Calculated properties

diffusive transport of boron in the bulk of tungsten by RPBE (remark: the same calculation in r2SCAN missed its lab check) → migration barrier of the interstitial B 1.57 eV
diffusive transport of boron in the bulk of rhodium by RPBE (remark: the same calculation in r2SCAN missed its lab check) → migration barrier of the interstitial B 2.04 eV
B diffusion along the Σ17 (530)[001] symmetric tilt grain boundary in bcc Mo by DFT (r2SCAN) (remark: this method missed its lab check) → migration barrier of the interstitial B (along [001]) 2.58 eV, migration barrier of the interstitial B (along [3-50]) 2.70 eV
B diffusion in bulk Cu by RPBE (remark: the same calculation in r2SCAN missed its lab check) → migration barrier of the interstitial B 0.88 eV